Computed values

compound  symmetry  system  functional  remark  result
MnGe4Se5  I4  (100) surface, 8.7 Å film  PBEsol+DMFT  -  largest paramagnetic-state d-shell local moment at long times 4.789 μ_B; max. instantaneous d moment 4.812 μ_B
trigonal RbMgRhCl₆(112̄0) surface  P312  t_film = 9.4 Å  PBEsol+DMFT  -  largest paramagnetic-state d-shell local moment at long times 0.039 μ_B; max. instantaneous d moment 1.088 μ_B
monoclinic CrWN₂  Cm  -  PBEsol+DMFT  -  largest paramagnetic-state d-shell local moment at long times 2.378 μ_B; max. instantaneous d moment 2.809 μ_B
monoclinic Y₂Fe₂CSn₂(010) surface  C2/m  t_film = 4.1 Å  PBEsol+DMFT  -  largest paramagnetic-state d-shell local moment at long times 0.544 μ_B; max. instantaneous d moment 1.848 μ_B; QP mass enhancement 1.484
orthorhombic TiMoSi  Pnma  -  PBEsol+DMFT  -  largest paramagnetic-state d-shell local moment at long times 0.066 μ_B; max. instantaneous d moment 1.726 μ_B; QP mass enhancement 1.130
Mg4Co  C2/c  Fe substituting for Co, 1 in 6  PBEsol+DMFT  -  largest paramagnetic-state d-shell local moment at long times 1.958 μ_B; max. instantaneous d moment 2.276 μ_B
tetragonal NbCrPt₆  P4/mmm  vanadium replacing Cr, 1 out of 4  PBEsol+DMFT  -  largest paramagnetic-state d-shell local moment at long times 4.242 μ_B; max. instantaneous d moment 4.341 μ_B
tetragonal Ti₂CuAu₃  P4mm  -  PBEsol+DMFT  -  largest paramagnetic-state d-shell local moment at long times 0.414 μ_B; max. instantaneous d moment 1.691 μ_B; QP mass enhancement 1.436
1T-CoSe₂  -  2D sheet, 1-layer-thick film  PBEsol+DMFT  -  largest paramagnetic-state d-shell local moment at long times 0.190 μ_B; max. instantaneous d moment 1.369 μ_B; QP mass enhancement 1.250
Ba3CrN3  P63/m  (0001) surface, 5.4 Å film  PBEsol+DMFT  -  largest paramagnetic-state d-shell local moment at long times 0.000 μ_B; max. instantaneous d moment 1.669 μ_B
monoclinic TaNi₂S₃  P2₁/m  2D sheet, 1-layer-thick film  PBEsol+DMFT  -  largest paramagnetic-state d-shell local moment at long times 0.214 μ_B; max. instantaneous d moment 1.042 μ_B; QP mass enhancement 1.481
tetragonal Ti₄Fe₅Ga  P4/mmm  -  PBEsol+DMFT  -  largest paramagnetic-state d-shell local moment at long times 0.222 μ_B; max. instantaneous d moment 1.710 μ_B; QP mass enhancement 1.305
orthorhombic CuCo₂Sn₂  Pmma  Al replacing Sn (6-fold site), 25% Al-doped  PBEsol+DMFT  -  largest paramagnetic-state d-shell local moment at long times 0.269 μ_B; max. instantaneous d moment 1.381 μ_B
cubic CrN  -  Pd replacing Cr, 1 out of 16  PBEsol+DMFT  not the ground state  largest paramagnetic-state d-shell local moment at long times 2.678 μ_B; max. instantaneous d moment 2.940 μ_B
rhombohedral Ni₃InSnSe₂  R3̄m  -  PBEsol+DMFT  -  largest paramagnetic-state d-shell local moment at long times 0.059 μ_B; max. instantaneous d moment 0.981 μ_B
tetragonal ZrSiO₄  I4₁/amd  Pd replacing Zr, 1 out of 6  PBEsol+DMFT  -  largest paramagnetic-state d-shell local moment at long times 0.000 μ_B; max. instantaneous d moment 1.113 μ_B
YTiGe  I4/mmm  -  PBEsol+DMFT  -  largest paramagnetic-state d-shell local moment at long times 0.546 μ_B; max. instantaneous d moment 1.701 μ_B
hexagonal Ca₃MnGa₃Ge₂(101̄0) surface  P6̄2m  t_film = 12.0 Å  PBEsol+DMFT  -  largest paramagnetic-state d-shell local moment at long times 3.384 μ_B; max. instantaneous d moment 3.533 μ_B
RuCoGa2  Fm-3m  (110) surface, 4.1 Å film  PBEsol+DMFT  -  largest paramagnetic-state d-shell local moment at long times 1.348 μ_B; max. instantaneous d moment 1.727 μ_B; QP mass enhancement 3.747
rhombohedral Mn₃N₂(0001) surface  R3̄c  t_film = 6.8 Å  PBEsol+DMFT  -  largest paramagnetic-state d-shell local moment at long times 4.018 μ_B; max. instantaneous d moment 4.160 μ_B
trigonal W₂CrSe₄Te₂  P3m1  As replacing Se (site 1 of 4), 1 out of 16  PBEsol+DMFT  -  largest paramagnetic-state d-shell local moment at long times 3.083 μ_B; max. instantaneous d moment 3.391 μ_B
tetragonal Mn₈Si  I4/mmm  -  PBEsol+DMFT  -  largest paramagnetic-state d-shell local moment at long times 0.574 μ_B; max. instantaneous d moment 2.082 μ_B; QP mass enhancement 1.700
rhombohedral La₂MnIr₃  R3̄m  Pt replacing Ir, 1 out of 12  PBEsol+DMFT  -  largest paramagnetic-state d-shell local moment at long times 3.431 μ_B; max. instantaneous d moment 3.629 μ_B
cubic BaPbHfNbO₆  F4̄3m  -  PBEsol+DMFT  -  largest paramagnetic-state d-shell local moment at long times 0.373 μ_B; max. instantaneous d moment 1.473 μ_B; QP mass enhancement 1.353
rhombohedral MgVN₂(112̄0) surface  R3̄m  t_film = 8.7 Å  PBEsol+DMFT  -  largest paramagnetic-state d-shell local moment at long times 0.783 μ_B; max. instantaneous d moment 1.771 μ_B; QP mass enhancement 1.748
cubic Ni₇Si  Fm3̄m  Al replacing Si, 1 out of 4  PBEsol+DMFT  -  largest paramagnetic-state d-shell local moment at long times 0.257 μ_B; max. instantaneous d moment 1.048 μ_B
tetragonal Co₂PtPdSi₂  P4mm  neutral Pd-on-Si antisite (next to 4 Co, 4 Pd and 1 Pt), supercell of 24 atoms  PBEsol+DMFT  -  largest paramagnetic-state d-shell local moment at long times 0.558 μ_B; max. instantaneous d moment 1.454 μ_B
orthorhombic PdNiTe  Pnma  -  PBEsol+DMFT  -  largest paramagnetic-state d-shell local moment at long times 0.081 μ_B; max. instantaneous d moment 0.962 μ_B; QP mass enhancement 1.286
PdSn2  Fm-3m  neutral Pd-on-Sn antisite, 24-atom cell  PBEsol+DMFT  -  largest paramagnetic-state d-shell local moment at long times 0.018 μ_B; max. instantaneous d moment 0.714 μ_B
rhombohedral Mg₂Co₃Ga  R3̄m  Fe replacing Co, 1 out of 12  PBEsol+DMFT  -  largest paramagnetic-state d-shell local moment at long times 1.976 μ_B; max. instantaneous d moment 2.362 μ_B
tetragonal Zr₄NbN₄  I4/m  -  PBEsol+DMFT  -  largest paramagnetic-state d-shell local moment at long times 0.148 μ_B; max. instantaneous d moment 1.663 μ_B
orthorhombic TaVCo₁₀Cu₄  Cmmm  -  PBEsol+DMFT  -  largest paramagnetic-state d-shell local moment at long times 0.652 μ_B; max. instantaneous d moment 1.891 μ_B; QP mass enhancement 1.976